| Compound | Symmetry | Case | Functional | Remark | Result |
|---|---|---|---|---|---|
| non-crystalline In–Ga–Zn oxide with [In]:[Ga]:[Zn] = 2:1:3 | - | O atom (of a hydroxyl; neighbours Ga at 2.02 Å (which has 6 O), Zn at 2.08 Å (4 O); H at 0.987 Å; 0.99 Å from the defect) at interstitial H (charge +1; as a hydroxyl; nearest metals Zn at 2.3 Å, Ga at 2.5 Å, Ga at 2.6 Å, In at 2.6 Å and In at 2.9 Å) | LAK ΔSCF on r2SCAN geometries | a learned potential made the glass; without the cell's charged background, about 0.2 eV higher per unit of positive charge | core-level O 1s binding-energy shift (relative to its element's mean in the defect-free film) 1.34 eV |
| the reaction Rh(CH2CHCH2)(CO)2* → Rh(CH2CHCH)(CO)2* + H* on Rh(211) precovered with 1.9 CH2CHCH2 per nm² | - | 1.07 nm² cell | harmonic transition-state theory on rev-vdW-DF2 | this method missed its lab check on clean surfaces' barriers; the layer rearranges into a higher form than its reference, and a lower one may exist; may be too fast, as any rise to the separated fragments isn't counted | log10 of the forward rate constant in s⁻¹ (200 °C) 10.0; log10 of the forward rate constant in s⁻¹ (300 °C) 10.5; log10 of the forward rate constant in s⁻¹ (400 °C) 10.8 |
| amorphous In-Ga oxide (In:Ga = 3:1) | - | In atom (bonded to 5 O at 2.05 to 2.21 Å), defect-free, quenched sample 5 | HSE06 on r2SCAN geometries | such values missed their lab check, which had only other elements; a learned potential made the glass | quadrupole coupling C_Q of ¹¹⁵In 120 MHz |
| β-Ga2O3 | C2/m | Hf on Ga's site next to a vacancy of Ga, on the Ga site with 4 O neighbours at a mean 1.84 Å and the Ga site with 4 O neighbours at a mean 1.84 Å, net spin 1 μB at charge -1 and 0 μB at charge -2, in a metastable form at charge -1 | DD-r2SCAN | it has rearranged away from the named sites; one charge is never the lowest (negative U) | transition level above valence band (-1/-2) 2.29 eV; transition level below conduction band (-1/-2) 3.25 eV |